Computed values

## wurtzite cadmium selenide (space group P6₃mc)
GW (G0W0@PBE) results
calculated band gap Eg: 1.22 eV
expt.: band gap 1.74 eV (α, 298 K)

## C₅Hf₃NV₃ (space group P4/mmm)
DFT (r2SCAN) results
calculated band gap Eg: 0.00 eV

## CGe₃ (space group R-3m), +2.4% biaxial strain in the (0001) plane
HISS results
calculated band gap Eg: 0.00 eV

## NiO₄Pd₂ (space group Cmmm)
DFT (r2SCAN) results
calculated band gap Eg: 0.00 eV

## MoZn₄ (space group Im-3m)
WC results
calculated band gap Eg: 0.00 eV

## GaMnO₈P₂ (space group C2)
hybrid DFT (HSE06) results
calculated band gap Eg: 3.57 eV

## zincblende zinc oxide, +0.8% biaxial strain in the (110) plane
hybrid DFT (HSE06) results
calculated band gap Eg: 2.18 eV
expt.: unstrained ZnO (zinc blende, F-43m): band gap 3.27 eV

## ordered Mg₀.₂₅Cd₀.₂₅Zn₀.₅ (space group I4/mmm)
HSE12 results
calculated band gap Eg: 0.00 eV

## N₃NbTiZr (space group Imm2)
DFT (LDA) results
calculated band gap Eg: 0.00 eV

## TeV₃ (space group Pm-3m)
hybrid DFT (HSE06) results
calculated band gap Eg: 0.00 eV

## ordered InGa₂As₀.₅P₁.₅Bi (space group C2)
hybrid DFT (HSE06) results
calculated band gap Eg: 0.00 eV

## B₂S₆SiSr (space group P1), on the lattice of BaB2SiS6
hybrid DFT (HSE06) results
calculated band gap Eg: 3.87 eV

## HfMoTaW (space group Cmm2)
DFT (r2SCAN) results
calculated band gap Eg: 0.00 eV

## MnZn3Te4 (space group P-42m), +1.6% biaxial strain in the (110) plane
hybrid DFT (HSE06) results
calculated band gap Eg: 2.06 eV

## CN₂Nb₂W (space group Amm2), +4.5% shear strain between [010] and [001]
PBEsol+DMFT results
calculated band gap Eg: 0.00 eV

## AlCoHf₄ (space group I422)
rVV10 results
calculated band gap Eg: 0.00 eV